First-principles data

At the r2SCAN + Landauer transport level, the cobalt-containing Σ = 3 (112)[1-10] symmetrical tilt boundary in face-centred cubic Rh (substituting for Rh, 2.83 solute atoms per nm²) (remark: this method missed its lab check on pure metals' clean boundaries; the functionals differ widely on the added resistance; what a magnetic solute adds depends strongly on the functional; may not be converged) shows a RA of the spin-up channel alone of 0.842 fΩ m² and a spin-down channel area-specific resistance of 0.883 fΩ m².
At the binary-encounter-Bethe (BEB) theory on G0W0 levels//ωB97X-D3(BJ) level, gaseous VOCl2 (name: dichlorooxovanadium) (remark: not checked against measurements) shows a maximum total electron-impact ionization cross section of 11.3 Å² and a position of the maximum in the electron ionisation cross-section of 78 eV.
At the r2SCAN level, Cu on Zr's site next to a vacancy of Zr in rock-salt ZrN [Fm-3m] (in the lowest form on its migration path) (remark: not checked against measurements) shows a lowest eigenvalue of the elastic dipole tensor (positive for lattice expansion) of -2.7 eV, a middle principal value of the elastic dipole tensor P_ij (positive = expands the crystal) of -1.4 eV and a largest principal value of the elastic dipole tensor (positive for lattice expansion) of -1.3 eV.
At the r2SCAN on HSE06 geometries level, the Mn_Sn defect in rutile SnO2 [P4_2/mnm] (charge +1, spin 2, about C2v symmetry, nucleus: O with 1 Mn at 2.05 Å and 2 Sn at 2.25 Å, 2.05 Å from the atom with the most spin) (remark: in a test radical the isotropic part was over 25% off the all-electron value) shows an a_iso(¹⁷O) of -17.8 MHz and a uniaxial hyperfine constant b of the oxygen-17 nucleus (A∥ = a + 2b) of -22.8 MHz.
According to HSE06 on r2SCAN geometries, tin-doped InAlP2 (P-4m2) containing 6.8×10²⁰ cm⁻³ of substitutional Sn_Al (6.25% of that sublattice) (ordered alloy, periodic array of neutral dopants, at the undoped r2SCAN lattice, no spin-orbit coupling) (remark: not checked against measurements) has a Sn contribution to the conduction band minimum of 3.4 % and an E_c(minority spin) − E_c(majority spin) of 0.020 eV.
At the LAK on r2SCAN geometries level, W-doped Zn2SnO4 (P4122) with 3.12% of the Zn sites substituted (7.7×10²⁰ cm⁻³) (periodic array of neutral dopants, site beside 6 O, at the undoped r2SCAN lattice, site symmetry 2, no spin-orbit coupling) (remark: not checked against measurements) shows an E_F − E_C (undoped host with the same number of electrons in jellium) of 0.947 eV.
At the r2SCAN on HSE06 geometries level, the Si_B defect in zinc blende BN (charge 0, spin 1/2, about C3v symmetry, nucleus: N with 3 B at 1.58 Å and 1 Si at 1.69 Å, 1.69 Å from the atom with the most spin) (remark: this charge is never the stable one; the cell is far too small for this state; in a test radical the isotropic part was over 25% off the all-electron value) shows an isotropic part of the nitrogen-14 hyperfine tensor of 23.6 MHz and a nitrogen-14 anisotropic hyperfine parameter (A∥ − a)/2 of 0.07 MHz.
At the HSE06 ΔSCF on r2SCAN geometries level, Sc on Mg's site next to interstitial H in MgO [Fm-3m] (charge 0, atom: O with 5 Mg at 2.10 to 2.14 Å and 1 Sc at 2.19 Å, 2.2 Å from the defect) (remark: such values missed their lab check) shows a ΔE_B(O 1s) relative to the perfect crystal of 0.12 eV.
At the r2SCAN+rVV10 level, a Cl atom (bonded to Al; accepting an H bond from O; one of 2 alike) of intact adsorbed AlCl3 on hydroxylated monoclinic HfO2(001) surface (7.6 bridging OH/nm²) (coverage 0.95 per nm²) (remark: at best metastable, as a reacted form is lower) shows a bond distance R(Cl–Al) of 2.14 Å, a H···A distance as acceptor A in O–H···A of 2.25 Å and a z − z(top heavy atom of the adsorbate-free surface) of 2.4 Å.
According to r2SCAN+rVV10, a vacuum-separated HfO2 (-111) slab containing 6 cation layers and constructed from the monoclinic structure (space group P21/c) (with 2 H2O taken up on each face, doped with 2 Gd for Hf and 1 O vacancy per 44 Å² cell, dopants in the outermost cation layer) (remark: this method missed its lab check) has a segregation energy E_seg relative to the centre of the film (negative if favourable) of -1.027 eV per Gd.
According to PBEsol with a finer k-mesh on r2SCAN+rVV10 geometries, an orthorhombic (Pca2_1) Hf0.5Zr0.5O2(001) ferroelectric capacitor with W(110) electrodes at zero bias (8 cation planes thick, ordered alloy, at +1% biaxial strain, bcc W strained to fit the film, abrupt single-domain model, polarization counted from cubic fluorite) (remark: the same calculation in r2SCAN+rVV10 missed its lab check; includes any change in the interface's bonding) has a Δφ_Bn on switching P from pointing toward the electrode to pointing away from it of -0.50 eV.
At the PBEsol on rescaled r2SCAN geometries level, C trapped at a vacancy of O in RuO2 [P42/mnm] (C next to 3 Ru, including the vacancy's formation, C taken from diamond, removed O referred to the pure element) (remark: not checked against measurements; run without spin, though r2SCAN would give the crystal moments) shows a dissolution energy neglecting zero-point vibrations of 3.87 eV.
According to PBEsol, Zn_3/ML-MoTe2 (ML = monolayer) (lowest form found, unreacted with the surface) (remark: the same calculation in r2SCAN+rVV10 missed its lab check) has a cluster binding energy per atom vs. separated adatoms on the surface (positive = bound) of 0.29 eV, a single-atom removal energy, referenced to an isolated adatom on the surface of 0.60 eV, a formation energy per atom with respect to bulk metal of 1.09 eV and an energy released per atom on forming the adsorbed cluster from free gas-phase atoms (positive if exothermic) of 0.50 eV.
At the DD-PBE0 level, interstitial hydrogen in amorphous tin zinc oxide (Sn:Zn = 2:1) (mean over sites) (remark: a learned potential made the glass; not checked against measurements; in r2SCAN it would probably ionise first at most sites; a larger cell would probably lower r2SCAN's barrier at some sites) shows an E_a,min of a single metal-to-metal H hop, q = -1 of 0.84 eV.
At the r2SCAN+rVV10 level, a shorted capacitor of wurtzite Al0.67Sc0.33N (0001) between Mo(110) electrodes (8 cation planes thick, ordered alloy with zigzag chains of the rarer cation, bcc Mo strained to fit the film, single domain, with 1/3 F added for each outermost cation at its top interface, polarized away from the top interface, planes counted from the interface that the polarization points away from) (remark: not checked against measurements; an interface reacted) shows a Fermi-level density of states of cation layer 7 of 0.011 per eV per cation and a Fermi-level density of states of cation layer 8 of 0.054 per eV per cation.
According to r2SCAN+rVV10, the GaN(0001) slab with F at three per four uppermost Ga atoms, after 1.9 N per nm² were each swapped for 3 F (1.05 nm² cell) (remark: the polar slab has an unscreened field) has an initial mean Bader charge of surface Ga later bonded to 1 added F of 1.75 e, a mean net atomic charge (Bader) after modification, surface Ga with 1 added F neighbors of 1.83 e, an average bond length d_avg of unbroken back bonds to F and N (pre-modification, surface Ga that bonds to 1 added F) of 1.972 Å and an average bond length d_avg of unbroken back bonds to F and N (modified surface, surface Ga bonded to 1 added F) of 2.043 Å.
According to HSE06-D3(BJ)//r2SCAN+rVV10 with a ωB97M-V cluster correction, the etch step (*O)2SiF2 + HF(g) → (*O)SiF3 + *OH (HF breaking the Si-O back bond; once the site has reacted with 2 HF) on bare α-quartz SiO2(0001) closed by siloxane bridges (1.44 nm² cell) (remark: r2SCAN+rVV10 missed its lab check on barriers) has an activation energy from the adsorbed state of 0.91 eV, a barrier height relative to the separated reactants of 0.68 eV and a reverse barrier height of 0.93 eV.
According to r2SCAN+rVV10//rev-vdW-DF2, the reaction Si3H8* → SiH3SiH2* + SiH3* on Si-terminated tetragonal MoSi2(112) precovered with 3.6 (Cp) per nm² (1.65 nm² cell) (remark: the same calculation in rev-vdW-DF2 missed its lab check on clean surfaces' barriers; the layer rearranges into a higher form than its reference, and a lower one may exist; the barrier may be too high, as the path starts above the reactants' lowest state; the search may have missed a lower arrangement of the layer) has a reverse activation barrier from the separately adsorbed products of 1.79 eV.
At the harmonic transition-state theory on optB88-vdW//rev-vdW-DF2 level, the reaction CH3CNHCH2* → CH3CNHCH* + H* on Co/Si-terminated CoSi2(110) (remark: the same calculation in rev-vdW-DF2 missed its lab check on barriers) shows a decadic logarithm of the forward rate coefficient in s⁻¹ at 200 °C of 7.0, a decadic logarithm of the forward rate coefficient in s⁻¹ at 300 °C of 8.2, a decadic logarithm of the forward rate coefficient in s⁻¹ at 400 °C of 9.0 and a 300 °C reverse rate constant per site at unit coverages, log10(k/s⁻¹) of 9.2.
According to HSE06 on r2SCAN geometries, a Zn atom (neighbours O at 1.93, 1.93, 2.05 and 2.25 Å; nearest metal Ga at 3.03 Å; 3.75 Å from the defect) at interstitial H (charge +1; as a hydroxyl; nearest metals Ga at 2.5 Å, Ga at 2.6 Å, Ga at 2.7 Å, Zn at 2.9 Å and Ga at 2.9 Å) in amorphous gallium-zinc oxide (2:1 Ga:Zn) (remark: such values missed their lab check; a learned potential made the glass; includes a lasting rearrangement of the glass; the sign means little, as η is near 1) has a C_Q (e²qQ/h) of ⁶⁷Zn of -30.2 MHz and an EFG asymmetry parameter η of 0.94.
According to r2SCAN-D4/SMD//B3LYP-D4, aqueous-phase scission of the germanium–oxygen bond in Ge(SiH3)3-OH (a molecular model for SiGe) by H2O2 (whose oxygen–oxygen bond stays intact) (3 further explicit waters, etchant at 1 mol/L, direct path with no adduct) (remark: this method missed its lab check) has an overall free-energy barrier ΔG‡ (25 °C, largest climb from the reactants or any earlier minimum) of 82.7 kJ mol⁻¹ and a lg(k/s⁻¹) per bond from Eyring theory at 25 °C and c(etchant) = 1 mol/L of -1.7.
According to HSE06 ΔSCF on r2SCAN+rVV10 geometries, an F atom (in a molecule with no bond to the surface; bonded to Cl) of intact adsorbed ClF3 on hydroxylated α-Al2O3(0001) surface with 15.3 bridging OH groups per nm² (coverage 0.73 per nm²) (remark: not checked against measurements; less sure, as electrons probably drifted into a level that the hole pulls down; a charge-transfer final state, so the main line may lie higher) has a F 1s core-level binding energy shift ΔE_B referenced to F in the 1.61 Å F–Cl bond of the free ClF3 molecule of -5.13 eV.
At the r2SCAN with a full core hole level, an O atom (neighbours Zn at 1.86 Å (which has 3 O), In at 2.15 Å (6 O), In at 2.17 Å (6 O), In at 2.31 Å (5 O); 2.54 Å from the defect) at an O vacancy (charge 0; the missing O was bonded to 2 In, 1 Ga and 1 Zn; nearest metals Ga at 1.7 Å, In at 2.1 Å, In at 2.4 Å, Zn at 2.7 Å and Zn at 2.9 Å) in amorphous In-Ga-Zn oxide (In:Ga:Zn = 2:1:3) (1 eV broadening, energy scale calibrated to ZnO's measured peak) (remark: such values missed their lab check; a learned potential made the glass; it may ionize in a larger cell) shows an O K-edge onset energy (σ = 0.25 Mb) of 531.72 eV, a normalized first moment of the O K-edge XAS spectrum over 528–548 eV of 538.60 eV, an O K-edge XAS peak position (1st of 3 peaks) of 534.1 eV, an O K-edge absorption peak energy (2nd of 3 peaks) of 536.9 eV and an oxygen K-edge NEXAFS peak position (3rd peak out of 3) of 541.6 eV.
According to PBEsol on HSE06 geometries, the (Mg_Zn + W_In) complex in monoclinic ZnGaInO4 [P2/m] (Ga and Zn ordered in rows, charge +2, spin 1/2, on the In site with 6 O at a mean 2.19 Å, about C1 symmetry, nucleus: Mg with 5 O at 1.95 to 2.18 Å, part of the defect, 3.6 Å from the atom with the most spin) (remark: sensitive to the k-mesh; the isotropic part lacks core polarization) has an A_iso(²⁵Mg) of -0.06 MHz and an axial component b of the ²⁵Mg hyperfine tensor (A_∥ = A_iso + 2b) of -0.09 MHz.